| Crystal | System | Method | Remark | Result |
|---|---|---|---|---|
| indium zinc oxide (amorphous, 1 In per 2 Zn) | O atom (bonded to 2 In and 2 Zn; 3.37 Å from the defect) at interstitial H (charge +1; as a hydroxyl; nearest metals Zn at 2.4 Å, Zn at 2.5 Å, Zn at 2.6 Å, Zn at 2.7 Å and In at 2.7 Å) | r2SCAN | not checked against measurements; a learned potential made the glass; without the cell's charged background, about 0.2 eV higher per unit of positive charge; with the core hole its sign may differ | initial-state O 1s binding-energy shift (relative to its element's mean in the defect-free film) -0.54 eV; initial-state O 1s binding-energy shift (relative to the same atom without the defect) 0.09 eV |
| reconstructed amorphous HfO₂ with F | recoil ejection of HfF from the surface, kick along the outward normal to the group HfF as a whole with ligands that it shared with its neighbours, which has 4 Hf-O, 2 Hf-F and 1 F-Hf bonds to the surface and whose Hf lies 3.49 Å below the highest atom, 1.19 nm² cell at 0 K | RPBE on r2SCAN geometries | not checked against measurements; a learned potential made the glass | frozen-atom removal energy (to take neutral HfF far away with every atom frozen) 18.91 eV |
| gallium zinc oxide (amorphous, 1 Ga per 1 Zn) | O atom (bonded to 1 Ga and 3 Zn; 2.75 Å from the defect) at an O vacancy (charge +2; the missing O was bonded to 2 Ga and 1 Zn; nearest metals Zn at 1.6 Å, Ga at 2.2 Å, Ga at 2.6 Å, Zn at 3.2 Å and Ga at 3.3 Å) | r2SCAN | such values missed their lab check; a learned potential made the glass; includes a lasting rearrangement of the glass | quadrupole coupling C_Q of ¹⁷O 1.42 MHz; field-gradient asymmetry η 0.14 |
| Re_5 supported on hydroxylated α-Al₂O₃ (0001) with 15.3 bridging OH/nm² | lowest heaped or upright form | r2SCAN+rVV10 | - | shortest Re-Re distance within the cluster 2.23 Å; shortest distance to a surface O atom 2.20 Å; net Bader charge on the cluster 0.07 e; net Hirshfeld spin moment on the cluster 2.9 μB; adhesion energy against the free cluster frozen in this shape (positive if bound) 3.92 eV |